DFT results

With r2SCAN, we obtain for an O atom (bonded to 1 In, 1 Ga and 1 Zn; 2.42 Å from the defect) at an O vacancy holding two H (charge 0; as two H on metals; the missing O was bonded to 1 In and 2 Ga; nearest metals Ga at 1.6 Å, In at 2.2 Å, Ga at 2.5 Å, Zn at 2.9 Å and Ga at 3.6 Å) in underdense amorphous InGaZnO4 of density 5.53 g/cm³ (remark: not checked against measurements; a learned potential made the glass; with the core hole its sign may differ) an O 1s binding energy shift in the initial-state approximation, relative to the O mean in the pristine film of -0.02 eV and an initial-state oxygen 1s core-electron binding energy minus that of the same atom without the defect of 0.47 eV.